Calculated properties

| formula | case | functional | remark | ¹⁷O quadrupole coupling constant (C_Q) [MHz] |
|---|---|---|---|---|
| amorphous InGaZnO₄ | O atom (bonded to 1 In, 1 Ga and 1 Zn; to 1 In, 1 Ga and 2 Zn without the defect; 3.60 Å from the defect) at an O vacancy holding one H (charge +1; as H on metal; the missing O was bonded to 1 Ga and 2 Zn; nearest metals Zn at 1.9 Å, Zn at 2.1 Å, Ga at 2.1 Å, Zn at 2.8 Å and In at 3.3 Å) | LAK on r²SCAN geometries | such values missed their lab check; a learned potential made the glass; includes a lasting rearrangement of the glass | 5.28 |